DFT results

a two-atom system of uncharged Ru and Te in free space (lowest electronic state found, interaction energy divided by the bare nuclear Coulomb repulsion) was studied in scalar-relativistic r²SCAN (remark: not checked against measurements), where its Coulomb screening factor for atoms 0.35 Å apart equals 0.0930, its Coulomb screening factor for atoms 0.4 Å apart equals 0.0732, its Coulomb screening factor for atoms 0.45 Å apart equals 0.0594, its Coulomb screening factor for atoms 0.5 Å apart equals 0.0491, its Coulomb screening factor for atoms 0.6 Å apart equals 0.0337 and its Coulomb screening factor for atoms 0.7 Å apart equals 0.0226.
Within scalar-relativistic r²SCAN, a two-atom system of uncharged Cr and Lu in free space (lowest electronic state found, interaction energy divided by the bare nuclear Coulomb repulsion) (remark: not checked against measurements) is found to have a Coulomb screening factor for atoms 2.2 Å apart of -1.97e-05 and a Coulomb screening factor for atoms 2.4 Å apart of -6.68e-05.
Within scalar-relativistic r²SCAN, a two-atom system of uncharged Ne and Zn in free space (lowest electronic state found, interaction energy divided by the bare nuclear Coulomb repulsion) (remark: not checked against measurements) is found to have a Coulomb screening factor for atoms 1 Å apart of 0.0111, a Coulomb screening factor for atoms 1.1 Å apart of 0.00743, a Coulomb screening factor for atoms 1.2 Å apart of 0.00502, a Coulomb screening factor for atoms 1.3 Å apart of 0.00344, a Coulomb screening factor for atoms 1.4 Å apart of 0.00240 and a Coulomb screening factor for atoms 1.5 Å apart of 0.00171.
Within scalar-relativistic r²SCAN, a two-atom system of uncharged Si and Co in free space (lowest electronic state found, interaction energy divided by the bare nuclear Coulomb repulsion) (remark: not checked against measurements; r2SCAN's free Co atom has a configuration that isn't the lowest in CCSD(T)) is found to have a Coulomb screening factor for atoms 0.8 Å apart of 0.0222, a Coulomb screening factor for atoms 0.9 Å apart of 0.0145, a Coulomb screening factor for atoms 1 Å apart of 0.00953, a Coulomb screening factor for atoms 1.1 Å apart of 0.00631, a Coulomb screening factor for atoms 1.2 Å apart of 0.00412 and a Coulomb screening factor for atoms 1.3 Å apart of 0.00260.
a two-atom system of uncharged Ga and Y in free space (lowest electronic state found, interaction energy divided by the bare nuclear Coulomb repulsion) was studied in scalar-relativistic r²SCAN (remark: not checked against measurements), where its Coulomb screening factor for atoms 0.7 Å apart equals 0.0236, its Coulomb screening factor for atoms 0.8 Å apart equals 0.0159, its Coulomb screening factor for atoms 0.9 Å apart equals 0.0111, its Coulomb screening factor for atoms 1 Å apart equals 0.00799, its Coulomb screening factor for atoms 1.1 Å apart equals 0.00578 and its Coulomb screening factor for atoms 1.2 Å apart equals 0.00417.
a two-atom system of uncharged Sc and Hg in free space (lowest electronic state found, interaction energy divided by the bare nuclear Coulomb repulsion) was studied in scalar-relativistic r²SCAN (remark: not checked against measurements), where its Coulomb screening factor for atoms 2.2 Å apart equals 0.000121, its Coulomb screening factor for atoms 2.4 Å apart equals 3.88e-05, its Coulomb screening factor for atoms 2.6 Å apart equals 1.48e-06 and its Coulomb screening factor for atoms 2.8 Å apart equals -1.71e-05.
Within scalar-relativistic r²SCAN, a two-atom system of uncharged N and Sc in free space (lowest electronic state found, interaction energy divided by the bare nuclear Coulomb repulsion) (remark: not checked against measurements) is found to have a Coulomb screening factor for atoms 0.35 Å apart of 0.156, a Coulomb screening factor for atoms 0.4 Å apart of 0.129, a Coulomb screening factor for atoms 0.45 Å apart of 0.109, a Coulomb screening factor for atoms 0.6 Å apart of 0.0610, a Coulomb screening factor for atoms 0.7 Å apart of 0.0391 and a Coulomb screening factor for atoms 0.8 Å apart of 0.0245.
Within scalar-relativistic r²SCAN, a two-atom system of uncharged Sn and Hg in free space (lowest electronic state found, interaction energy divided by the bare nuclear Coulomb repulsion) (remark: not checked against measurements) is found to have a Coulomb screening factor for atoms 2.6 Å apart of -2.39e-05.
an isolated pair of neutral Ne and Ir atoms (lowest electronic state found, the interaction energy over the bare nuclei's repulsion) was studied in scalar-relativistic r²SCAN (remark: not checked against measurements), where its Coulomb screening factor for atoms 0.6 Å apart equals 0.0335, its Coulomb screening factor for atoms 0.7 Å apart equals 0.0224 and its Coulomb screening factor for atoms 0.8 Å apart equals 0.0154.
Within scalar-relativistic r²SCAN, an isolated pair of neutral Ne and Tl atoms (lowest electronic state found, the interaction energy over the bare nuclei's repulsion) (remark: not checked against measurements; lacks spin-orbit coupling, which matters here) is found to have a Coulomb screening factor for atoms 1.5 Å apart of 0.00159, a Coulomb screening factor for atoms 1.6 Å apart of 0.00112, a Coulomb screening factor for atoms 1.8 Å apart of 0.000565, a Coulomb screening factor for atoms 2 Å apart of 0.000284, a Coulomb screening factor for atoms 2.2 Å apart of 0.000139 and a Coulomb screening factor for atoms 2.4 Å apart of 6.46e-05.
a two-atom system of uncharged Li and Ag in free space (lowest electronic state found, interaction energy divided by the bare nuclear Coulomb repulsion) was studied in scalar-relativistic r²SCAN (remark: not checked against measurements), where its Coulomb screening factor for atoms 1.4 Å apart equals 0.00265, its Coulomb screening factor for atoms 1.5 Å apart equals 0.00150, its Coulomb screening factor for atoms 1.6 Å apart equals 0.000603, its Coulomb screening factor for atoms 1.8 Å apart equals -0.000653 and its Coulomb screening factor for atoms 2 Å apart equals -0.00143.
a two-atom system of uncharged Mn and Mo in free space (lowest electronic state found, interaction energy divided by the bare nuclear Coulomb repulsion) was studied in scalar-relativistic r²SCAN (remark: not checked against measurements), where its Coulomb screening factor for atoms 1.2 Å apart equals 0.00249, its Coulomb screening factor for atoms 1.3 Å apart equals 0.00146, its Coulomb screening factor for atoms 1.4 Å apart equals 0.000790, its Coulomb screening factor for atoms 1.5 Å apart equals 0.000392, its Coulomb screening factor for atoms 1.6 Å apart equals 0.000176 and its Coulomb screening factor for atoms 1.8 Å apart equals 2.52e-05.
Within scalar-relativistic r²SCAN, a two-atom system of uncharged Ar and Hf in free space (lowest electronic state found, interaction energy divided by the bare nuclear Coulomb repulsion) (remark: not checked against measurements) is found to have a Coulomb screening factor for atoms 0.7 Å apart of 0.0212, a Coulomb screening factor for atoms 0.8 Å apart of 0.0148 and a Coulomb screening factor for atoms 0.9 Å apart of 0.0105.
Within scalar-relativistic r²SCAN, an isolated pair of neutral Sc and Rb atoms (lowest electronic state found, the interaction energy over the bare nuclei's repulsion) (remark: not checked against measurements) is found to have a Coulomb screening factor for atoms 1.2 Å apart of 0.00686, a Coulomb screening factor for atoms 1.3 Å apart of 0.00518, a Coulomb screening factor for atoms 1.4 Å apart of 0.00390, a Coulomb screening factor for atoms 1.5 Å apart of 0.00294, a Coulomb screening factor for atoms 1.6 Å apart of 0.00221 and a Coulomb screening factor for atoms 1.8 Å apart of 0.00123.
a two-atom system of uncharged Mo and Pb in free space (lowest electronic state found, interaction energy divided by the bare nuclear Coulomb repulsion) was studied in scalar-relativistic r²SCAN (remark: not checked against measurements), where its Coulomb screening factor for atoms 0.4 Å apart equals 0.0633, its Coulomb screening factor for atoms 0.45 Å apart equals 0.0498, its Coulomb screening factor for atoms 0.5 Å apart equals 0.0397, its Coulomb screening factor for atoms 0.6 Å apart equals 0.0263, its Coulomb screening factor for atoms 0.7 Å apart equals 0.0180 and its Coulomb screening factor for atoms 0.8 Å apart equals 0.0122.
Within scalar-relativistic r²SCAN, a two-atom system of uncharged Be and Xe in free space (lowest electronic state found, interaction energy divided by the bare nuclear Coulomb repulsion) (remark: not checked against measurements) is found to have a Coulomb screening factor for atoms 0.125 Å apart of 0.396, a Coulomb screening factor for atoms 0.15 Å apart of 0.347, a Coulomb screening factor for atoms 0.2 Å apart of 0.273, a Coulomb screening factor for atoms 0.25 Å apart of 0.215, a Coulomb screening factor for atoms 0.3 Å apart of 0.170 and a Coulomb screening factor for atoms 0.35 Å apart of 0.139.
Within scalar-relativistic r²SCAN, a two-atom system of uncharged Nb and Re in free space (lowest electronic state found, interaction energy divided by the bare nuclear Coulomb repulsion) (remark: not checked against measurements; lacks spin-orbit coupling, which matters here) is found to have a Coulomb screening factor for atoms 1.1 Å apart of 0.00321, a Coulomb screening factor for atoms 1.2 Å apart of 0.00205, a Coulomb screening factor for atoms 1.3 Å apart of 0.00126, a Coulomb screening factor for atoms 1.4 Å apart of 0.000715, a Coulomb screening factor for atoms 1.5 Å apart of 0.000348 and a Coulomb screening factor for atoms 1.6 Å apart of 0.000109.
Within scalar-relativistic r²SCAN, an isolated pair of neutral Sc and Y atoms (lowest electronic state found, the interaction energy over the bare nuclei's repulsion) (remark: not checked against measurements) is found to have a Coulomb screening factor for atoms 1.2 Å apart of 0.00563, a Coulomb screening factor for atoms 1.3 Å apart of 0.00402, a Coulomb screening factor for atoms 1.4 Å apart of 0.00283, a Coulomb screening factor for atoms 1.5 Å apart of 0.00195, a Coulomb screening factor for atoms 1.6 Å apart of 0.00131 and a Coulomb screening factor for atoms 1.8 Å apart of 0.000511.
a two-atom system of uncharged Cr and Bi in free space (lowest electronic state found, interaction energy divided by the bare nuclear Coulomb repulsion) was studied in scalar-relativistic r²SCAN (remark: not checked against measurements; lacks spin-orbit coupling, which matters here), where its Coulomb screening factor for atoms 1.8 Å apart equals 0.000414, its Coulomb screening factor for atoms 2 Å apart equals 0.000119, its Coulomb screening factor for atoms 2.2 Å apart equals -3.25e-05 and its Coulomb screening factor for atoms 2.4 Å apart equals -0.000105.
Within scalar-relativistic r²SCAN, a two-atom system of uncharged Ti and Ba in free space (lowest electronic state found, interaction energy divided by the bare nuclear Coulomb repulsion) (remark: not checked against measurements) is found to have a Coulomb screening factor for atoms 0.3 Å apart of 0.132, a Coulomb screening factor for atoms 0.35 Å apart of 0.104, a Coulomb screening factor for atoms 0.4 Å apart of 0.0837, a Coulomb screening factor for atoms 0.45 Å apart of 0.0685, a Coulomb screening factor for atoms 0.5 Å apart of 0.0556 and a Coulomb screening factor for atoms 0.6 Å apart of 0.0364.
a two-atom system of uncharged K and Ru in free space (lowest electronic state found, interaction energy divided by the bare nuclear Coulomb repulsion) was studied in scalar-relativistic r²SCAN (remark: not checked against measurements), where its Coulomb screening factor for atoms 1.2 Å apart equals 0.00464, its Coulomb screening factor for atoms 1.3 Å apart equals 0.00325, its Coulomb screening factor for atoms 1.4 Å apart equals 0.00223, its Coulomb screening factor for atoms 1.5 Å apart equals 0.00146, its Coulomb screening factor for atoms 1.6 Å apart equals 0.000933 and its Coulomb screening factor for atoms 1.8 Å apart equals 0.000345.
Within scalar-relativistic r²SCAN, a two-atom system of uncharged Cl and Hf in free space (lowest electronic state found, interaction energy divided by the bare nuclear Coulomb repulsion) (remark: not checked against measurements; lacks spin-orbit coupling, which matters here) is found to have a Coulomb screening factor for atoms 1 Å apart of 0.00732, a Coulomb screening factor for atoms 1.1 Å apart of 0.00520, a Coulomb screening factor for atoms 1.2 Å apart of 0.00370, a Coulomb screening factor for atoms 1.3 Å apart of 0.00254, a Coulomb screening factor for atoms 1.4 Å apart of 0.00167 and a Coulomb screening factor for atoms 1.5 Å apart of 0.00102.
an isolated pair of neutral S and Mo atoms (lowest electronic state found, the interaction energy over the bare nuclei's repulsion) was studied in scalar-relativistic r²SCAN (remark: not checked against measurements), where its Coulomb screening factor for atoms 1.8 Å apart equals -0.000336 and its Coulomb screening factor for atoms 2 Å apart equals -0.000743.
Within scalar-relativistic r²SCAN, a two-atom system of uncharged Be and As in free space (lowest electronic state found, interaction energy divided by the bare nuclear Coulomb repulsion) (remark: not checked against measurements) is found to have a Coulomb screening factor for atoms 1.4 Å apart of 0.00349, a Coulomb screening factor for atoms 1.5 Å apart of 0.00177, a Coulomb screening factor for atoms 1.6 Å apart of 0.000510, a Coulomb screening factor for atoms 1.8 Å apart of -0.000930 and a Coulomb screening factor for atoms 2 Å apart of -0.00151.